Computed values

bcc V, partner: Mg(0001), face: (1 1 0)
functional: DFT (PBEsol)
interfacial work of adhesion W_a to (0001)-oriented magnesium, computed with the PBEsol functional: 2.31 J/m^2